Computed values

Crystal; Symmetry; Case; Method; Result
vaesite (NiS2); -; Cl substituting for S, 1 in 16; PBEsol; density of electronic states g(E) within roughly 0.4 eV on either side of the Fermi level 0.686 states/eV per atom
LaZnSbS; P4/nmm; Zr substituting for La, 1 in 8; r2SCAN; energy of substitution 2.05 eV